Simulation summary

Cu2CoLa4 in C2/m by DFT-r2SCAN -> volume per atom 27 Å³/atom
CaNaK2I5 in Cmc2_1 by r²SCAN+rVV10 -> volume per atom 40 Å³/atom
Y3SBr7 in P3m1 by r²SCAN+rVV10 -> volume per atom 32 Å³/atom
Bi2TmLi3Se6 in C2/m by DFT-r2SCAN -> volume per atom 24 Å³/atom